NiSn2Y6 in P-62m, germanium dopant on a tin site (Ge_Sn), substituted fraction x = 1/6 | TM (remark: doubtful: it includes the strain energy of another functional's geometry) | substitutional energy: 0.14 eV
cubic BaSnO3 in Pm-3m, W substituting for Sn, 1 in 8 | DFT-r2SCAN (remark: doubtful) | substitutional energy: -0.01 eV
AlAsGa2N2 in P3m1, silicon dopant on an aluminum site (Si_Al) (3-fold site), substituted fraction x = 1/6 | DFT-r2SCAN | substitutional energy: 3.21 eV
antarcticite (CaCl2H12O6), sulfur dopant on an oxygen site (S_O) (3-fold site), substituted fraction x = 1/12 | rVV10 (remark: doubtful: it includes the strain energy of another functional's geometry) | substitutional energy: 3.21 eV
Ga2InP3 in P3m1, silicon dopant on a gallium site (Si_Ga) (site 3 of 4), substituted fraction x = 1/12 | PET-MAD-S 1.6 (machine-learned potential) | substitutional energy: 0.92 eV
Sc2V2GeSi in P4mm, As substituting for Ge, 1 in 4 | r2SCAN+D3(BJ)-ATM | substitutional energy: -1.06 eV
PdScY in Pnma, cobalt dopant on a palladium site (Co_Pd), substituted fraction x = 1/8 | DFT-r2SCAN | substitutional energy: 1.75 eV
ScRuSi in P-62m, Bi substituting for Si (9-fold site), 1 in 9 | PET-MAD-S 1.6 (machine-learned potential) | substitutional energy: 1.69 eV
ordered Sn0.375Ge0.375Si0.25 in Pmm2, carbon dopant on a silicon site (C_Si) (next to 2 Ge and 2 Sn), substituted fraction x = 1/8 | DFT-r2SCAN | substitutional energy: 2.53 eV
Nb6WPd in I4/mmm, Zr substituting for Nb (next to 12 Nb, 1 Pd and 1 W), 1 in 24 | DFT-r2SCAN | substitutional energy: 0.37 eV
FeO8RbS2 in P-3, nitrogen dopant on an oxygen site (N_O) (4-fold site), substituted fraction x = 1/24 | DFT-HSE06 (remark: not the ground state; doubtful: it includes the strain energy of another functional's geometry) | substitutional energy: 5.39 eV
Sr3Au4Al2 in C2/m, Ag substituting for Au (3-fold site), 1 in 12 | DFT-HSE06 | substitutional energy: 0.98 eV
Ta3AlC2 in P63/mmc, Ge substituting for C, 1 in 16 | r2SCAN+SOC (remark: doubtful: it includes the strain energy of another functional's geometry) | substitutional energy: 5.06 eV
AlCdSbSe in R3m, tin dopant on an antimony site (Sn_Sb), substituted fraction x = 1/16 | DFT-HSE06 | substitutional energy: 1.74 eV
AgAlCu5Pt in R3m, lithium dopant on a silver site (Li_Ag), substituted fraction x = 1/4 | DFT-PBEsol | substitutional energy: -0.77 eV
TaSnS2Se2 in P-3m1, Br substituting for S, 1 in 8 | DFT-PBEsol (remark: doubtful: it includes the strain energy of another functional's geometry) | substitutional energy: 0.11 eV